DFT results

We ran r2SCAN+rVV10 on one Cl₂ molecule on free-standing single-layer graphene with one N-substituted nanopore (six C atoms of one ring removed, 6 edge C → N) (permeation TS) and found that its highest harmonic wavenumber of the guest with the sheet frozen is 564 cm-1, its harmonic wavenumber ν̃ of the 2nd highest guest mode (rigid membrane) is 224 cm-1, its ω_harm of the guest (3rd highest mode, frozen sheet) is 208 cm-1 and its imaginary wavenumber of the unstable mode along the path with the membrane kept stationary is 114 cm-1. We ran r2SCAN+rVV10 on one CO molecule on free-standing monolayer h-BN with a triangular nine-atom hole (six B and three N) whose 9 rim atoms each carry one H (permeation TS) and found that its highest harmonic wavenumber of the guest with the sheet frozen is 2159 cm-1, its harmonic wavenumber ν̃ of the 2nd highest guest mode (rigid membrane) is 131 cm-1 and its ω_harm of the guest (3rd highest mode, frozen sheet) is 106 cm-1.